{"compound": "thermal ALD of Mo on Mo(321) from MoO2(acac)2, then SiH4", "system": "doses: 10 Pa for 2 s then 100 Pa for 10 s, with 5 s purges, acac: acetylacetonate", "method": "a mean-field microkinetic model on RPBE//rev-vdW-DF2 (worse than guessing on published processes)", "remark": "this model missed its lab check; every site acts as a step edge in the model; the precursor already loosens a ligand as it lands; the model has no sink for the precursor's carbon, so any that stays limits growth; saturation is unsure, as dense layers rebuild the surface; no growth of Mo, with solid SiO2 favoured; that may be false, as this functional puts deposition too far uphill", "net growth per cycle (GPC) of Mo at 200 °C [atoms/nm²]": 0.00}
{"compound": "thermal ALD of MoSi2 on Mo/Si-terminated tetragonal MoSi2(110) from MoO2Br2, then Si2Cl6, then H2", "system": "doses: 10 Pa for 2 s then 100 Pa for 10 s then 100 Pa for 10 s, with 5 s purges", "method": "a mean-field microkinetic model on RPBE//rev-vdW-DF2 (worse than guessing on published processes)", "remark": "this model missed its lab check; some by-products' volatility is assumed; no growth of MoSi2, with solid SiO2 favoured; that may be false, as this functional puts deposition too far uphill", "net growth per cycle (GPC) of Mo at 100 °C [atoms/nm²]": 0.00, "net growth per cycle (GPC) of Si at 100 °C [atoms/nm²]": 0.00, "net growth per cycle (GPC) of Mo at 200 °C [atoms/nm²]": 0.014, "net growth per cycle (GPC) of Si at 200 °C [atoms/nm²]": 0.028}
{"compound": "thermal ALD of Mo5Si3 on Si-terminated Mo5Si3(110) from Mo((CH3)3CN)2(N(CH3)2)2, then Si3H8", "system": "doses: 10 Pa for 2 s then 100 Pa for 10 s, with 5 s purges", "method": "a mean-field microkinetic model on RPBE//rev-vdW-DF2 (worse than guessing on published processes)", "remark": "this model missed its lab check; growth from the precursor alone may be false; the model has no sink for the precursor's carbon, so any that stays limits growth; saturation is unsure, as dense layers rebuild the surface; no growth of Mo5Si3; that may be false, as this functional puts deposition too far uphill", "net growth per cycle (GPC) of Mo at 400 °C [atoms/nm²]": 0.00, "net growth per cycle (GPC) of Si at 400 °C [atoms/nm²]": 0.00}
{"compound": "thermal MoO2Br2/(CH3)2NNH2 ALD of Mo2N on β-Mo2N(001) with Mo/N termination", "system": "doses: 10 Pa for 2 s then 100 Pa for 10 s, with 5 s purges", "method": "a mean-field microkinetic model on r2SCAN+rVV10//rev-vdW-DF2 (worse than guessing on published processes)", "remark": "this model missed its lab check; the model lacks some of a nitride's states, so a lack of growth may be false; saturation is unsure, as dense layers rebuild the surface; no growth of Mo2N, with solid C favoured; that may be false, as this functional puts deposition too far uphill", "net growth per cycle (GPC) of Mo at 300 °C [atoms/nm²]": 0.00, "net growth per cycle (GPC) of N at 300 °C [atoms/nm²]": 0.022, "net growth per cycle (GPC) of Mo at 400 °C [atoms/nm²]": 0.013, "net growth per cycle (GPC) of N at 400 °C [atoms/nm²]": 0.013}